According to one-shot HSE06 on r²SCAN+rVV10 orbitals and geometries, a free-standing (001) film of 6 cation layers cut from polar orthorhombic (Pca21) Hf0.5Zr0.5O2 (polar axis c, Hf and Zr in alternate planes, with 1 NH3 taken up on each face per 26 Å² cell, faces named by its polarization as cut) (remark: not checked against measurements; the film left that phase as it relaxed, and what it became depends on the search; rough, as the bare film leaves this phase) has a [E(slab + n NH$_{3}$) − E(bare slab) − n E(NH$_{3}$)]/n of -0.986 eV.
At the r²SCAN+rVV10 level, a vacuum-separated ZrO$_{2}$ (101) slab containing 8 cation planes and constructed from the non-centrosymmetric orthorhombic structure (space group Pca2_1) (P ∥ c, 1 H$_{2}$O(ads) per face, 37 Å² cell) (remark: this method missed its lab check; includes the effect of the field from its faces' net charge; it may have no barrier to the lower form; only metastable) shows a [E(slab + n H$_{2}$O) − E(bare slab) − n E(H$_{2}$O)]/n of -2.012 eV.
At the one-shot HSE06 on r²SCAN+rVV10 orbitals and geometries level, a free-standing (001) film of 6 cation layers cut from polar orthorhombic (Pca21) HfO2 (polar axis c, with 1 × (OH⁻ added on the positive face and H⁺ added on the negative face) per 26 Å² cell) (remark: not checked against measurements; rough, as the bare film leaves this phase) shows a reaction energy ΔE per +/− charge pair deposited on the surfaces of the adsorbate-free slab, with H$_{2}$O as reactant (negative if downhill) of -0.331 eV.